Computed values

With r2SCAN, we obtain for CP$_2$Sr$_2$Y$_2$ in P4mm, tetragonal a density of 3.55 g/cm³, an E$_{hull}$ (compound itself excluded from the hull) of 37 meV per atom, a cohesive energy of 4.84 eV/atom and a density of states at the Fermi level of 0.26 per eV per atom.
With r2SCAN, we obtain for BaHf$_5$Sn$_3$ in I4/mmm, tetragonal a density of 9.49 g/cm³, an E$_{hull}$ (compound itself excluded from the hull) of 147 meV per atom, a cohesive energy of 5.15 eV/atom and a density of states at the Fermi level of 0.85 per eV per atom.
With r²SCAN+rVV10, we obtain for zinc-blende AsIn a density of 5.60 g/cm³, an E$_{hull}$ (compound itself excluded from the hull) of -274 meV per atom and a cohesive energy of 3.21 eV/atom. Experimentally, it has a density of 5.66 g/cm³ (given as specific gravity) and a cohesive energy of 2.82 eV per atom (enthalpy of atomisation).
With r²SCAN+rVV10, we obtain for Ga2C2ON4 in R-3 a density of 4.08 g/cm³, an E$_{hull}$ (compound itself excluded from the hull) of 252 meV per atom and a cohesive energy of 5.21 eV/atom.
Calculations on Er$_2$O$_{36}$Ru$_{12}$Sr$_3$ in R-3m, rhombohedral with r2SCAN yield a density of 5.68 g/cm³ and an E$_{hull}$ (compound itself excluded from the hull) of 24 meV per atom.
With r2SCAN, we obtain for HRu$_3$ in P-3m1, trigonal a density of 11.83 g/cm³, a cohesive energy of 5.18 eV/atom and a density of states at the Fermi level of 0.708 per eV per atom.
With r2SCAN, we obtain for Zn3O in P3 a density of 6.70 g/cm³, an E$_{hull}$ (compound itself excluded from the hull) of 51 meV per atom, a cohesive energy of 2.58 eV/atom and a density of states at the Fermi level of 0.14 per eV per atom.
Calculations on Li$_4$O in P6/mmm, hexagonal with r2SCAN yield a density of 1.08 g/cm³, an E$_{hull}$ (compound itself excluded from the hull) of 278 meV per atom, a cohesive energy of 2.74 eV/atom and a density of states at the Fermi level of 0.15 per eV per atom.
Calculations on As$_2$Cu$_4$P$_2$Ti in P3m1, trigonal with r²SCAN+rVV10 yield a density of 6.05 g/cm³, an E$_{hull}$ (compound itself excluded from the hull) of 42 meV per atom, a cohesive energy of 4.15 eV/atom and a density of states at the Fermi level of 0.30 per eV per atom.
Calculations on Na3CrO4 in Pnma with r²SCAN+U yield a density of 2.60 g/cm³ and an E$_{hull}$ (compound itself excluded from the hull) of -12 meV per atom.
With r²SCAN+rVV10, we obtain for MoNSeO7 in P21 a density of 3.67 g/cm³, an E$_{hull}$ (compound itself excluded from the hull) of 25 meV per atom and a cohesive energy of 4.45 eV/atom.
With r²SCAN+rVV10, we obtain for RbBaBi6 in Fm-3m a density of 9.28 g/cm³, an E$_{hull}$ (compound itself excluded from the hull) of 119 meV per atom, a cohesive energy of 2.62 eV/atom and a density of states at the Fermi level of 0.56 per eV per atom.
With r²SCAN+U, we obtain for V2SF4 in P4/nmm a density of 3.29 g/cm³ and an E$_{hull}$ (compound itself excluded from the hull) of 152 meV per atom.
Calculations on Mg$_3$Rh$_2$Sb$_4$ in Cc, monoclinic with r²SCAN+rVV10 yield a density of 6.30 g/cm³, an E$_{hull}$ (compound itself excluded from the hull) of 159 meV per atom, a cohesive energy of 3.52 eV/atom and a density of states at the Fermi level of 0.32 per eV per atom.
Calculations on NaSi$_2$W in P2$_1$/c, monoclinic with r2SCAN yield a density of 6.00 g/cm³, an E$_{hull}$ (compound itself excluded from the hull) of 66 meV per atom, a cohesive energy of 4.76 eV/atom and a density of states at the Fermi level of 0.35 per eV per atom.
Calculations on AuGa$_3$O$_6$ in P2/m, monoclinic with r2SCAN yield a density of 6.75 g/cm³, an E$_{hull}$ (compound itself excluded from the hull) of 33 meV per atom and a cohesive energy of 4.47 eV/atom.
With r2SCAN, we obtain for tetragonal rutile O$_2$Sn (no spin) a density of 6.90 g/cm³ and a cohesive energy of 4.85 eV/atom. Experiment gives O2Sn (P42/mnm) a density of 6.95 g/cm³ (298 K) and a cohesive energy of 4.76 eV per atom (heats of formation).
With r2SCAN, we obtain for O$_7$Pt$_2$Rh$_3$ in P3, trigonal a density of 10.00 g/cm³, an E$_{hull}$ (compound itself excluded from the hull) of 97 meV per atom, a cohesive energy of 4.67 eV/atom and a density of states at the Fermi level of 0.12 per eV per atom.
With r2SCAN, we obtain for RuTa$_2$ in I4/mmm, tetragonal (no spin) a density of 15.56 g/cm³, a cohesive energy of 7.74 eV/atom and a density of states at the Fermi level of 0.956 per eV per atom.
Calculations on ordered Sc$_{0.75}$Al$_{0.25}$N in R-3m, rhombohedral with r2SCAN yield a density of 4.27 g/cm³, an E$_{hull}$ (compound itself excluded from the hull) of 110 meV per atom and a cohesive energy of 6.29 eV/atom.
With r²SCAN+rVV10, we obtain for NbSbSe4 in P2/m a density of 5.79 g/cm³, a cohesive energy of 3.99 eV/atom and a density of states at the Fermi level of 0.21 per eV per atom.
Calculations on C$_2$Sr in C2/m, monoclinic with r²SCAN+rVV10 yield a density of 3.24 g/cm³, an E$_{hull}$ (compound itself excluded from the hull) of 29 meV per atom and a cohesive energy of 5.93 eV/atom. In the lab, C2Sr (I4/mmm) shows a density of 3.19 g/cm³ (pycnometry).
Calculations on Mo3PN4 in Cm with r²SCAN+rVV10 yield a density of 7.38 g/cm³, an E$_{hull}$ (compound itself excluded from the hull) of 211 meV per atom, a cohesive energy of 5.51 eV/atom and a density of states at the Fermi level of 0.36 per eV per atom.
Calculations on CaCl$_2$F$_8$ in P4/mcc, tetragonal with r2SCAN yield a density of 2.53 g/cm³, an E$_{hull}$ (compound itself excluded from the hull) of 44 meV per atom and a cohesive energy of 2.67 eV/atom.